Simulation summary

formula	symmetry	theory	bulk modulus [GPa]
intermetallic MnFe2	P-3m1, trigonal	MEAM (force field)	147
HgZnSe2	P3m1	PBE+D3(BJ)	53